DFT results

At the r²SCAN level, one H substituting for O in amorphous In-Ga-Zn oxide (In:Ga:Zn = 1:1:4) (two H–Zn bonds (1.64 Å, 1.73 Å), first O neighbour of H at 2.68 Å, defect in the 0 charge state) (remark: a learned potential made the glass) shows a Bader charge of H of -0.44 e.
At the r²SCAN+rVV10 level, Hf0.5Zr0.5O2, polar orthorhombic phase (Pca21) ((111) film, +2% epitaxial strain, one Hf16Zr16O64 SQS supercell) shows an ECN of Hf of 6.7, an average bond length l_av of Hf of 2.143 Å, an ECN of Zr of 6.6, an average bond length l_av of Zr of 2.154 Å, an ECN of O of 3.4 and an average bond length l_av of O of 2.148 Å.
At the HSE level, a V_C-Mg_Si pair in 4H-CSi (4H polytype, charge +1, spin 1/2, on the hexagonal site of Si and the quasi-cubic site of C, about C1 symmetry, nucleus: Si with 4 C at 1.86 to 1.89 Å, 1.86 Å from the atom with the most spin) (remark: the isotropic part lacks core polarization) shows a smallest-magnitude principal value of the ²⁹Si hyperfine tensor of 25.9 MHz, a ²⁹Si principal hyperfine coupling constant (intermediate in magnitude) of 26.6 MHz and a largest-magnitude principal component of A(²⁹Si) of 27.3 MHz.
According to r²SCAN-D4//ωB97X-D3(BJ), an intermediate of the gas-phase reaction HfCpCl3 + SiH3OSiOSiH3 → Hf(SiCl(OSiH3)2)CpCl2 (singlet, with both the old and the new bonds; second reactant: a molecular model of a twofold Si, which is a silylene; surface modeled: silica) (remark: not checked against measurements) has a H − H(separated reactants) at 298 K of -68.7 kJ mol⁻¹.
At the r²SCAN+rVV10 level, the polar Pca2₁ phase of Hf0.5Zr0.5O2 with 18.8 cat.% Sn (σ = 0, Hf13Zr13Sn6O64 SQS (one configuration), homogeneous P reversal through P4_2/nmc) (remark: not checked against measurements) shows a ferroelectric switching barrier of 52.2 meV per formula unit, an E_reversed − E_initial (dopants fixed in place) of 1.9 meV per formula unit and a P_s = ΔP/2 along the c axis of 46.7 μC cm⁻².
At the r²SCAN level, a recoiling Si atom in Si3N4 (β-Si3N4 structure, bonded to 4 N, 182-atom cell at 0 K, kicked along [0.18 -0.36 0.18 -1], 49° from pointing at a bonded neighbour, on a line that passes 0.8 Å from the Si atom 4.1 Å ahead, one trajectory after a recoil of 67.5 eV) (remark: not checked against measurements) shows a stored defect energy after relaxation of 9.49 eV.
According to r²SCAN, a Zn atom (with a share of the trapped electrons; neighbours O at 1.96, 2.00 and 2.18 Å; nearest metal Zn at 2.55 Å; 4.4 Å from the defect) at an O vacancy holding one H (charge -1; as H on metal; the missing O was bonded to 1 In, 2 Ga and 1 Zn; nearest metals Ga at 1.8 Å, Ga at 2.1 Å, In at 2.3 Å, Zn at 2.4 Å and In at 3.7 Å) in InGaZnO4 (amorphous) (remark: a learned potential made the glass; metals trap two of the electrons, and in HSE06 such forms are almost never as stable as charge +1) has a change in atomic-sphere s occupancy Δn_s (same atom, with the defect minus without) of 0.05.
At the r²SCAN level, an interstitial B at the Σ11 symmetric tilt grain boundary (113)[1-10] in CoSi2 with the fluorite (CaF2) structure (0.94 nm² per solute atom) (remark: not checked against measurements; the host has moments that may be an artifact; the fracture surfaces are metastable) shows a Δ(2γ_int) per solute atom in the Rice-Wang model, solute at its most stable site on either fracture surface (negative = embrittling) of -0.50 eV, a solute-induced change in work of separation, with the solute at its most stable site on either fracture surface of -0.09 J/m² and a segregation energy at the free surface for the solute in its preferred site on either fracture surface, zero at an interstitial site in bulk CoSi2 (negative = segregates) of -2.07 eV.